First-principles data

* orthorhombic BiInO3(010) on a chalcopyrite CuAlTe2(110) substrate: r2SCAN+rVV10 work of separation 1.30 J/m², shortest distance across 1.76 Å, interface dipole -0.582 eV
* tetragonal Li2CN2(101) on an orthorhombic Si2N2O(110) substrate: r2SCAN+rVV10 work of separation 1.83 J/m², shortest distance across 1.78 Å, interface dipole -1.44 eV
* P42/nmc ZrO2(101) on R3m MoS2(0001): r2SCAN+rVV10 work of separation 0.355 J/m², shortest distance across 2.92 Å, interface dipole -0.000252 eV
* I4/mmm In(001) on I4/mcm W5Si3(110), fit 4: r2SCAN+rVV10 work of separation 2.39 J/m², shortest distance across 2.67 Å, contact potential -0.624 eV